Calculated properties

- a-SiO2 (4.1 OH/nm²), surface O atom (bonded to Si, and to Si of the adsorbate; 0.4 Å below the adsorbate-free surface's top heavy atom) beside the adsorbed product of the step O-H* + SiMe2(NMe2)2 → O-SiMe(NMe2)2* + CH4, adsorbate coverage of 0.69 per nm²: r2SCAN ΔSCF on r2SCAN+rVV10 geometries (remark: its lab check passed, but had no case like this; one small patch, and a learned potential made the glass; the surface is metastable, as it has a lower form; the product may have lower forms) O 1s core-electron binding energy (CEBE) from the adsorbate-free substrate's vacuum level on a scale anchored to one measured line 537.75 eV, O 1s binding energy shift relative to the substrate peak -0.45 eV, O 1s BE shift from the substrate line (initial-state part only) -0.41 eV, relaxation contribution to the O 1s chemical shift with respect to the substrate peak -0.04 eV